According to PBEsol ΔSCF on r²SCAN+rVV10 geometries, a surface O atom (bonded to O and 3 Hf; 2.2 Å below the adsorbate-free surface's top heavy atom) beside reacted F2 (split into 2 × F (on Hf)) on hydroxylated m-HfO<sub>2</sub>(001) at a bridging OH coverage of 7.6 nm⁻² (adsorbed at an areal density of 0.95/nm²) (remark: its lab check passed, but had no case like this; other products may be lower; less sure, as electrons probably drifted into a level that the hole pulls down) has an O 1s core ionization energy (relative to the vacuum level of the surface with no adsorbate, calibrated using one experimental peak) of 537.48 eV and a XPS chemical shift of O 1s from the substrate component of 2.08 eV.
According to r²SCAN ΔSCF on r²SCAN+rVV10 geometries, a surface O atom (bonded to H and Si, and to Al of the adsorbate; 3.4 Å below the adsorbate-free surface's top heavy atom) beside intact adsorbed AlMeCl2 on α-cristobalite SiO<sub>2</sub>(101) slab terminated by 2.4 Me3SiO and 2.4 OH groups per nm² of surface (adsorbed at an areal density of 0.61/nm²) (remark: its lab check passed, but had no case like this; one of several forms of this termination) has an O 1s core ionization energy (relative to the vacuum level of the surface with no adsorbate, calibrated using one experimental peak) of 539.48 eV, a XPS chemical shift of O 1s from the substrate component of 2.21 eV, an O 1s initial-state shift vs. the substrate line of 2.00 eV and a final-state term of ΔE<sub>B</sub>(O 1s) relative to the substrate peak of 0.21 eV.
At the r²SCAN ΔSCF on r²SCAN+rVV10 geometries level, an O atom (in AlHO; bonded to H and Al) of the adsorbed product of the step (O)2AlCl* + H2O → (O)2Al(OH)* + HCl (earlier: AlCl3 monomer binds at O-H and loses Cl as HCl, then the grafted group loses Cl as HCl to another O-H) on hydroxylated α-Al2O3(0001), with 15.3 bridging OH per nm² (coverage 0.73 per nm²) (remark: its lab check passed, but had no case like this; the product may have lower forms) shows an O 1s core ionization energy (relative to the vacuum level of the surface with no adsorbate, calibrated using one experimental peak) of 535.48 eV, a XPS chemical shift of O 1s from the substrate component of 1.24 eV, an O 1s initial-state shift vs. the substrate line of -0.06 eV and a final-state term of ΔE<sub>B</sub>(O 1s) relative to the substrate peak of 1.30 eV.